We ran hybrid DFT (HSE06) on the (010) facet of PdV4 (No. 69) (film thickness 6.4 Å) and found that its calculated energy gap is 0.00 eV. We ran hybrid DFT (HSE06) on the (110) facet of cadmium germanium nitride (No. 122) (film thickness 6.9 Å) and found that its calculated energy gap is 1.99 eV.